[DFT-LDA] CaSn2Se3 in Immm, orthorhombic, applied [001]–[010] shear of +0.75%: lowest optical phonon at the zone centre (negative if imaginary) = 53.79 cm⁻¹
[PET-OMAD-S (machine-learned potential)] ZrSiC2 in Pmn21: lowest optical phonon at the zone centre (negative if imaginary) = 143.5 cm⁻¹
[r2SCAN meta-GGA] HfCo2Ga in Fm-3m, cubic, -2% [111] uniaxial strain: lowest optical phonon at the zone centre (negative if imaginary) = 189.5 cm⁻¹
[HSE06 hybrid DFT] LuIr4Au in F-43m, cubic, in the unit cell of LuNi4Au: lowest optical phonon at the zone centre (negative if imaginary) = -102.1 cm⁻¹
[MACE-MPA-0 (machine-learned potential)] ZrRh2Li in P4/mmm, tetragonal, applied [110]–[001] shear of +2.4%: lowest optical phonon at the zone centre (negative if imaginary) = 108.9 cm⁻¹
[r2SCAN meta-GGA] TiCo2Ga in Fm-3m, cubic, +4.5% equibiaxial strain in (001), other strain components zero (remark: doubtful): lowest optical phonon at the zone centre (negative if imaginary) = 180.9 cm⁻¹
[r2SCAN+D3(BJ)] In4TeSeS2 in R3m, rhombohedral: lowest optical phonon at the zone centre (negative if imaginary) = 17.89 cm⁻¹
[EAM (force field)] TaW3Mo4 in Pmmm, orthorhombic, biaxial ε∥ = +0.75%, (100) plane: lowest optical phonon at the zone centre (negative if imaginary) = 92.92 cm⁻¹
[r2SCAN meta-GGA] Cu3TaS2Te2 in Cmm2, -3% uniaxial strain along [010]: lowest optical phonon at the zone centre (negative if imaginary) = 69.38 cm⁻¹, mean electronic relative permittivity = 7.377, long-wavelength refractive index (mean over directions) = 2.716
[HSE06 hybrid DFT] V2Pd in P4/nmm, tetragonal, at p = 2 GPa: lowest optical phonon at the zone centre (negative if imaginary) = 76.46 cm⁻¹
[DFT (PBEsol)] Fe3Co4Ge in P4/mmm, tetragonal, at p = 4 GPa: lowest optical phonon at the zone centre (negative if imaginary) = 131.2 cm⁻¹
[HSE06 hybrid DFT] Pd3Sn in Pmmn, orthorhombic, in the unit cell of Cu3Sn: lowest optical phonon at the zone centre (negative if imaginary) = 91.35 cm⁻¹
[DFT (PBEsol)] Si2Ge3C in Imm2, at 10 GPa: lowest optical phonon at the zone centre (negative if imaginary) = 65.10 cm⁻¹
[rVV10] InGaSe3 in P21/m, monoclinic: lowest optical phonon at the zone centre (negative if imaginary) = 24.68 cm⁻¹
[PET-OMAD-S (machine-learned potential)] gamma-TiCu in P4/nmm, +2.4% biaxial strain in the (100) plane, other dimensions held: lowest optical phonon at the zone centre (negative if imaginary) = 162.6 cm⁻¹
[r2SCAN meta-GGA] Ag2TaNb5O16 in P1, triclinic: lowest optical phonon at the zone centre (negative if imaginary) = 58.72 cm⁻¹, mean electronic relative permittivity = 5.708, long-wavelength refractive index (mean over directions) = 2.389